Simulation summary

La<sub>4</sub>RuGe<sub>3</sub> [No. 25] / r2SCAN / electrons per atom (filled shells, La 5d) 2.1 / band centre from the Fermi level (filled shells, La 5d) -1.92 eV / electrons per atom (filled shells, La 4f) 0.2 / band centre from the Fermi level (filled shells, La 4f) -1.53 eV / electrons per atom (filled shells, Ru 4d) 7.4 / band centre from the Fermi level (filled shells, Ru 4d) -2.05 eV
FeAl<sub>2</sub>B<sub>2</sub> [No. 127] / r2SCAN / mean Bader basin volume (Fe) 13.5 Å³ / mean Bader basin volume (Al) 4.2 Å³ / mean Bader basin volume (B) 12.9 Å³
CaCuCrTe<sub>3</sub> [No. 11] / r2SCAN+rVV10 / elastic constant (C46) 0.9 GPa
Mo<sub>3</sub>Rh<sub>3</sub>Pt<sub>2</sub> [No. 47] / r2SCAN / mean Bader basin volume (Mo) 13.0 Å³ / mean Bader basin volume (Rh) 14.6 Å³ / mean Bader basin volume (Pt) 17.1 Å³
LaYSe2 [R-3m] / r2SCAN+rVV10 / volume 25.8 Å³/atom
Na<sub>14</sub>Cd<sub>2</sub>O<sub>9</sub> [No. 147] / r2SCAN / electron density of states mass 0.35 m_e / effective density of conduction states at 300 K 5.2e+18 per cm³ / distance to the next conduction band 1.96 eV / hole mass 27 m_e / hole density of states mass 25 m_e / effective density of valence states at 300 K 3.2e+21 per cm³
Tl<sub>2</sub>Al<sub>2</sub>Sb<sub>2</sub>O<sub>7</sub> [No. 164] / r2SCAN / nearest neighbours (Al–O) 1.71 Å / nearest neighbours (Sb–O) 1.95 Å / nearest neighbours (Tl–O) 3.04 Å
Ti<sub>6</sub>FeIr [No. 139] / r2SCAN (remark: metallic, and in good metals electrons carry most of the heat) / bulk over shear modulus 2.26 / longitudinal sound speed 5.41 km/s / transverse sound speed 2.86 km/s / mean sound speed 3.19 km/s / Debye temperature 380 K / minimum lattice thermal conductivity 0.99 W/(m K)
Mg<sub>3</sub>Zr<sub>2</sub>Ga<sub>3</sub> [No. 47] / r2SCAN / field gradient Vzz (Zr) -1.85 ×10²¹ V/m² / field gradient's asymmetry (Zr) 0.69 / quadrupole coupling size (Zr) 7.88 MHz / highest NQR line (Zr) 2.19 MHz
Ba<sub>3</sub>MnTa<sub>4</sub>O<sub>15</sub> [No. 127] / r2SCAN+U / electrons per atom (filled shells, O 2p) 5.0 / band centre from the valence band top (filled shells, O 2p) -3.01 eV
Ca3Cu2Zn3 [Cmcm] / r2SCAN / energy of formation -0.22 eV/atom
Ru<sub>2</sub>Ir [No. 63] / r2SCAN / states at the Fermi level 0.78 per eV per atom
Nb<sub>3</sub>Mn<sub>7</sub>FeIn [No. 156] / r2SCAN / net moment 0.00 μB/atom
C5H6ClN3 [P21/c] / r2SCAN+rVV10 / hole mass (at 13° from a) 19 m_e / hole mass (along b) 34 m_e
CaRh2 [Fd-3m] / r2SCAN (remark: metallic, and in good metals electrons carry most of the heat) / electronic thermal conductivity by Wiedemann Franz at 300 K 9.8 W/(m K) / bulk over shear modulus 2.68 / longitudinal sound speed 5.15 km/s / transverse sound speed 2.57 km/s / mean sound speed 2.89 km/s / Debye temperature 330 K / minimum lattice thermal conductivity 0.85 W/(m K)
YSc2Zr3N6 [C2/m] / r2SCAN / unscreened plasma energy of free electrons 6.01 eV / least unscreened plasma energy over polarisations 5.93 eV / lowest plasmon 2.37 eV / width of clear window above plasmon 0.41 eV / plasmonic quality −ε1/ε2 at 633 nm 4.1 / sunlight absorbed by an opaque piece 31 %
NdOs<sub>4</sub>P<sub>12</sub> [No. 204] / r2SCAN / mean Bader basin volume (Nd) 17.7 Å³ / mean Bader basin volume (Os) 16.5 Å³ / mean Bader basin volume (P) 15.2 Å³
LaRhGe<sub>3</sub> [No. 107] / r2SCAN / resistivity times mean free path along worst axis 21.5 ×10⁻¹⁶ Ω m²
pentacopper silicide (Cu<sub>5</sub>Si) [No. 189] / r2SCAN / interband ε2 (0.5 eV) 37 / interband ε2 (0.75 eV) 46 / interband ε2 (1 eV) 45 / interband ε2 (1.25 eV) 24 / interband ε2 (1.5 eV) 12 / interband ε2 (2 eV) 11
Ba<sub>5</sub>PtAg<sub>2</sub>O [No. 36] / r2SCAN / states at Fermi level with spin-orbit coupling 0.53 per eV per atom
Ca<sub>3</sub>Rh<sub>2</sub>Si<sub>4</sub> [No. 12] / r2SCAN / elastic constant (C44) 50.8 GPa / elastic constant (C55) 47.5 GPa / elastic constant (C66) 60.5 GPa / elastic constant (C15) 17.0 GPa / elastic constant (C25) -11.5 GPa / elastic constant (C35) -17.3 GPa
BaSrPdSi<sub>3</sub> [No. 69] / r2SCAN / elastic constant (C44) 27.3 GPa / elastic constant (C55) 46.8 GPa / elastic constant (C66) 33.5 GPa
Pt<sub>6</sub>Cu<sub>5</sub>Sn [No. 65] / r2SCAN / volume 14.1 Å³/atom
FrPdF<sub>3</sub> [No. 221] / HSE06 / calculated least direct gap 3.98 eV